Simulation summary

rev-vdW-DF2 predicts that the reaction NH3* → NH2* + H* on Ru(0001) precovered with 1.9 (EtCp) per nm² (1.59 nm² cell) (remark: this method missed its lab check on clean surfaces' barriers; the clean surface's cell may differ in width) has a ΔETS relative to the clean surface (gas-phase reference for both) of 0.28 eV.
rev-vdW-DF2 gives CH3OH* + F* → CH3O* + HF* on Mo(110) predosed to 10.7 F per nm² (in-plane cell area 1.12 nm²) (remark: this method missed its lab check on clean surfaces' barriers; the layer has a lower arrangement that the search missed) a ΔETS relative to the clean surface (gas-phase reference for both) of -0.10 eV.
optB88-vdW//rev-vdW-DF2 predicts that the reaction RhCp(CO)2* + O* → Rh(cyclo[CCHCHCHCH])(CO)2* + OH* on Rh(111) precovered with 10.2 O per nm² (in-plane cell area 1.57 nm²) (remark: the same calculation in rev-vdW-DF2 missed its lab check on clean surfaces' barriers; the clean surface's cell may differ in width; it binds differently on the clean surface) has a ΔETS relative to the clean surface (gas-phase reference for both) of 2.68 eV.
RPBE//rev-vdW-DF2 predicts that the reaction Ir(EtCp)(cod)* → Ir(cyclo[C(CHCH3)CHCHCHCH])(cod)* + H* on Ir(111) precovered with 7.4 O per nm² (1.61 nm² cell, cod: 1,5-cyclooctadiene) (remark: it binds differently on the clean surface) has a ΔETS relative to the clean surface (gas-phase reference for both) of 0.32 eV.